Calculated properties

r2SCAN with spin-orbit coupling predicts that C5 Mo1 Ti4 (space group P6_3/mmc) (temperature: 300, doping: 20) has a conductivity effective mass at an electron concentration of 10²⁰ cm⁻³ and 300 K of 0.50 m0 and an inertial (conductivity) effective mass at room temperature with 10²⁰ holes/cm³ of 0.52 m0.